Calculated properties

Formula & System & Theory & Remark & Closest nonbonded contact between adsorbate Ru and surface H [Å] & Largest Ru-C bond length change upon adsorption [Å] \\
\hline
RuCp2 adsorbed on β-Si3N4(0001) with 6.0 OH and 6.0 NH per nm² & 0.67 intact molecules per nm² & r²SCAN+rVV10 & the surface is metastable, as it has a lower form & 2.51 & 0.028 \\